[HSE06] Bi2TeS2 [R3m]: calculated minimum vertical gap between the valence and conduction bands = 1.00 eV
[HSE06] AgZn2InS4 [I-4]: calculated minimum vertical gap between the valence and conduction bands = 2.10 eV, calculated band gap in the presence of spin-orbit coupling = 2.09 eV, ρ_calc = 4.51 g cm⁻³, signed distance to the hull of all other phases (positive above) = 13 meV per atom [experiment: Ag0.5In0.5ZnS2 (alloy): optical gap = 1.95 eV (solid solution of ZnS and AgInS2)]
[HSE06] FeGeSbO6 [P-31c]: calculated minimum vertical gap between the valence and conduction bands = 3.55 eV, ρ_calc = 6.13 g cm⁻³, signed distance to the hull of all other phases (positive above) = 74 meV per atom
[HSE06] YCuSe2 [P21/c]: calculated minimum vertical gap between the valence and conduction bands = 1.79 eV, calculated band gap in the presence of spin-orbit coupling = 1.70 eV
[HSE06] Al2SeO6 [P42/mnm]: calculated minimum vertical gap between the valence and conduction bands = 3.49 eV, calculated band gap in the presence of spin-orbit coupling = 3.50 eV
[HSE06] InAsSe [Pnma]: calculated minimum vertical gap between the valence and conduction bands = 1.20 eV, calculated band gap in the presence of spin-orbit coupling = 1.18 eV
[HSE06] C8F8 [I41/a]: calculated minimum vertical gap between the valence and conduction bands = 5.59 eV
[HSE06] CdHgO2 [R-3m]: calculated minimum vertical gap between the valence and conduction bands = 2.02 eV, ρ_calc = 8.61 g cm⁻³, signed distance to the hull of all other phases (positive above) = -26 meV per atom
[HSE06] AsTeS2 [P1]: calculated minimum vertical gap between the valence and conduction bands = 2.71 eV, calculated band gap in the presence of spin-orbit coupling = 2.28 eV
[HSE06] In2CuSe3Br [Cm]: calculated minimum vertical gap between the valence and conduction bands = 1.23 eV, calculated band gap in the presence of spin-orbit coupling = 1.18 eV
[HSE06] ilmenite-type SnTiO3: calculated minimum vertical gap between the valence and conduction bands = 2.39 eV
[HSE06] ZnHgMg2Se4 [I-42m]: calculated minimum vertical gap between the valence and conduction bands = 2.13 eV
[r2SCAN0] MgCa3O4 [Cmmm]: calculated minimum vertical gap between the valence and conduction bands = 6.81 eV, ρ_calc = 3.45 g cm⁻³, signed distance to the hull of all other phases (positive above) = 92 meV per atom
[HSE06] GeSe2 [Fdd2]: calculated minimum vertical gap between the valence and conduction bands = 2.59 eV, calculated band gap in the presence of spin-orbit coupling = 2.51 eV [experiment: GeSe2 (P21/c): band gap = 2.5 eV (crystalline); GeSe2 (amorphous, glass): optical gap = 2.24 eV (approximate)]
[HSE06] BaAgSeF [P4/nmm]: calculated minimum vertical gap between the valence and conduction bands = 2.27 eV, calculated band gap in the presence of spin-orbit coupling = 2.16 eV
[HSE06] Sn2Mg2Sb3P [C2]: calculated minimum vertical gap between the valence and conduction bands = 1.10 eV